formula	space group	theory	result
orthorhombic AlV4W	Cmmm, no. 65	r²SCAN	vanadium 3d occupation number per atom 3.9; occupied V 3d band center relative to the Fermi level -1.57 eV; tungsten 5d occupation number per atom 5.1; occupied W 5d band center relative to the Fermi level -2.20 eV; aluminum 3p occupation number per atom 2.6; occupied Al 3p band center relative to the Fermi level -2.92 eV
orthorhombic IrMg3Pt2	Cmmm, no. 65	r²SCAN	plasma energy 5.74 eV; rms electron group velocity at E_F 9.87 ×10⁵ m/s; product of electrical resistivity ρ and carrier mean free path λ 15.5 ×10⁻¹⁶ Ω m²; minimum plasma frequency 5.44 eV; max. plasma freq. 5.93 eV; product of resistivity and electron mean free path along the most favourable axis 15.1 ×10⁻¹⁶ Ω m²